At the PBE level, the AlAs₂Ga₂P (112̄0) surface [P3m1, #156] (8.0 Å thick film) shows an E_vac − E_CBM of 4.04 eV.

Measurements on SnO2 (rutile, P42/mnm) find an electron affinity of 4.5 eV (approximate, from conduction band minimum versus vacuum). According to HSE06+D3(BJ), the (0001) surface of SnO2 [P3121] (10.4 Å film) has an E_vac − E_CBM of 5.16 eV.

At the LDA level, a two-dimensional crystal of MnP₂S₅SeSn (remark: doubtful) shows an E_vac − E_CBM of 4.72 eV.

At the r2SCAN level, the alpha-AlLiO₂ (112̄0) surface (8.5 Å thick film) shows an E_vac − E_CBM of 1.95 eV.

At the PBEsol level, the scheelite GeO₄Th (001) surface (8.6 Å thick film) shows an E_vac − E_CBM of 3.02 eV.

According to HSE06, a two-dimensional crystal of BiSb₃Se₃Te₃ [Cm, #8] (2 layers thick) (remark: doubtful: the step to a band edge, which was taken from another method's bands, may not hold here) has an E_vac − E_CBM of 4.68 eV.

As measured, AgCl (Fm-3m) has an electron affinity of 3 eV. According to PBEsol, the rock-salt AgCl (001) surface (21.8 Å thick film) has an E_vac − E_CBM of 4.54 eV.

When BN (cubic, F-43m) is measured, the electron affinity is -0.3 eV. According to LDA, a two-dimensional crystal of BN [P6̄m2, #187] (2 layers thick) (remark: doubtful) has an E_vac − E_CBM of 1.82 eV.

At the PBEsol level, a (001) surface slab of ordered Zr₀.₅Ti₀.₅O₂ (approximately 8 Å in thickness, {001}-oriented with respect to the parent tetragonal axes) shows an E_vac − E_CBM of 3.81 eV.

At the PBE+D3(BJ)+SOC level, the zincblende MgSe (110) surface (4.2 Å thick film) shows an E_vac − E_CBM of 3.30 eV.

At the PBEsol level, the vacancy-ordered double perovskite Cl₆Rb₂Sn (111) surface [Fm3̄m, #225] (11.7 Å thick film) shows an E_vac − E_CBM of 4.23 eV.

At the HSE06 level, the (112̄0) surface of CaMgTe₂ (calcium magnesium telluride) [P3m1, #156] (7.1 Å thick film) shows an E_vac − E_CBM of 2.58 eV.

At the HSE06@PBE level, the ordered PbS₀.₅Se₀.₅ (112̄0) surface [R3̄m, #166] (8.5 Å thick film) shows an E_vac − E_CBM of 3.29 eV.

According to PBE, the O₄SiTi (100) surface [C2/m, #12] (4.4 Å thick film) has an E_vac − E_CBM of 4.40 eV.

At the HSE06+D3(BJ) level, Si substituting for Sb in a sheet of BiSbSe2Te (1 in 7) (remark: doubtful) shows an E_vac − E_CBM of 4.55 eV.

At the HSE06@PBE level, the ordered Na₀.₅Li₀.₅O₄Cl (010) surface [Amm2, #38] (10.2 Å thick film) shows an E_vac − E_CBM of 1.61 eV.